Calculated properties

the CeMnFeB6(1 1 1) surface (space group Pbam, No. 55) was studied in r²SCAN, where its surface formation energy equals 2.24 J/m^2. Within r²SCAN, Ti4Cu8Zn3Al (space group Pm-3m, No. 221) is found to have a volumetric mass density of 7.30 g/cc, an energy relative to competing phases of -8 meV per atom, a cohesion energy of 3.85 eV per atom and a D(EF) of 0.28 per eV per atom. Within PBEsol+DMFT at 600 K, Y2Mo2O7 (space group Fd-3m, No. 227) (double counting: following, bands: pbesol, kelvin: 600) is found to have a proportion of states on the magnetic ions at that gap's poorer edge of 0.00 %. Within LAK, Zn3Si7P6 (space group I-43m, No. 217) is found to have a volume of 19.8 Å3/atom. Within PBEsol+DMFT at 600 K, LuNi7O12 (space group Im-3, No. 204) is found to have a proportion of states on the magnetic ions at that gap's poorer edge of 0.00 %. Within r²SCAN, BaCr2SnS5 (space group C2/m, No. 12) is found to have a calculated direct gap Eg^dir of 0.82 eV. Hg2CdTe2S (space group Cmc21) was studied in HSE, where its calculated direct gap Eg^dir equals 0.66 eV and its calculated band gap with SOC equals 0.47 eV. Co2NbSi (space group P63/mmc, No. 194) was studied in r²SCAN, where its volume equals 12.5 Å3/atom.